Calculated properties

ωB97X-D3(BJ) run on the reactant complex of the gas-phase reaction Mo(cyclo[CH2CHCHCHCHCHCH])(CO)2 + Si(OH)2(OSiH3)2 → MoH(cyclo[CH2CHCHCHCHCHCH])(OSi(OH)(OSiH3)2)(CO)2, singlet; second reactant: a molecular model of a geminal silanol; surface modeled: silica finished: MBO(C–Si) for the additional bond between reactants 1 and 2 = 0.12, Hirshfeld partial charge summed over the first reactant's atoms = 0.24 e